We ran TASK on cubic CsGeI$_{3}$ and found that its electron effective mass m* is 0.10 m_e.